crystal	space group	system	method	result
ordered Ge0.25Si0.75	P-4m2	silver interstitial (Ag_i), alloy with an ordered atomic arrangement	DD-RSH-CAM	d_min(Ag–Si), q = +1 2.50 Å; d_min(Ag–Si), q = 0 2.49 Å
3C-silicon carbide	F-43m	substitutional silver impurity at the carbon site (Ag_C)	r2SCAN	d_min(Ag–Si), q = +2 2.32 Å; magnitude of the Ag displacement from its lattice site for defect charge +2 0.38 Å; d_min(Ag–Si), q = +1 2.33 Å; magnitude of the Ag displacement from its lattice site for defect charge +1 0.44 Å